DFT results

compound	space group	system	theory	remark	result
InGaBSb3	Cm	-	LDA	-	D(E) averaged from about 0.2 eV below to about 0.2 eV above E_F 0.044 states/eV per atom
Co2AlSi2	P-3m1	-	HSE06	-	D(E) averaged from about 0.2 eV below to about 0.2 eV above E_F 0.219 states/eV per atom
C15 TiCo2	Fd-3m	+1.8% shear strain between [001] and [110]	r²SCAN	-	D(E) averaged from about 0.2 eV below to about 0.2 eV above E_F 1.339 states/eV per atom; strain energy E_s 1.621 meV per atom; shear stress τ 2.427 GPa
NiCu	Amm2	on the lattice of RhCu	PBEsol	-	D(E) averaged from about 0.2 eV below to about 0.2 eV above E_F 1.323 states/eV per atom; spin polarization near the Fermi level -60.14 %; maximum site-projected spin moment 0.403 μB; direction-averaged ω_p 3.739 eV; ⟨ρλ⟩ (orientational average) 12.24 10⁻¹⁶ Ω m²
YbNi4Zn	F-43m	-	r²SCAN	doubtful	D(E) averaged from about 0.2 eV below to about 0.2 eV above E_F 0.869 states/eV per atom; spin polarization near the Fermi level -49.25 %
Zr2Co2Ag	Immm	-	PBEsol	-	D(E) averaged from about 0.2 eV below to about 0.2 eV above E_F 0.901 states/eV per atom; spin polarization near the Fermi level -3.30 %; maximum site-projected spin moment 0.168 μB
LaSc3S4	Pm-3m	-0.75% biaxial strain in the (001) plane	SCAN+rVV10	-	D(E) averaged from about 0.2 eV below to about 0.2 eV above E_F 0.540 states/eV per atom; strain energy E_s 2.264 meV per atom; mean in-plane normal stress in the tension-positive convention -2.010 GPa
Ti3WPt2	P4/mmm	-	TM	-	D(E) averaged from about 0.2 eV below to about 0.2 eV above E_F 0.904 states/eV per atom
Sn3CSi2	Imm2	-	optB88-vdW	-	D(E) averaged from about 0.2 eV below to about 0.2 eV above E_F 0.279 states/eV per atom
CoPtSi2	Pmn2_1	-	AM05	-	D(E) averaged from about 0.2 eV below to about 0.2 eV above E_F 0.215 states/eV per atom
Ta2Nb2CN	P3m1	+2% biaxial strain in the (0001) plane, other dimensions held	optB86b-vdW	-	D(E) averaged from about 0.2 eV below to about 0.2 eV above E_F 0.405 states/eV per atom; strain energy E_s 18.46 meV per atom; mean in-plane normal stress in the tension-positive convention 10.63 GPa
Pt2B3	P6_3/mmc	-	PBEsol	-	D(E) averaged from about 0.2 eV below to about 0.2 eV above E_F 0.350 states/eV per atom
Y2SbSe	R-3m	on the lattice of Sc2SbSe	HSE06	-	D(E) averaged from about 0.2 eV below to about 0.2 eV above E_F 0.290 states/eV per atom; avg. Fermi velocity v_F 8.007 10⁵ m/s
ScHfZr2	P4/mmm	-	HISS+SOC	-	D(E) averaged from about 0.2 eV below to about 0.2 eV above E_F 1.128 states/eV per atom; avg. Fermi velocity v_F 2.592 10⁵ m/s
Au2SbCuIn2	P-4m2	-	r²SCAN	-	D(E) averaged from about 0.2 eV below to about 0.2 eV above E_F 0.306 states/eV per atom
ScRhPdCd	F-43m	-	r²SCAN	-	D(E) averaged from about 0.2 eV below to about 0.2 eV above E_F 0.523 states/eV per atom; avg. Fermi velocity v_F 4.068 10⁵ m/s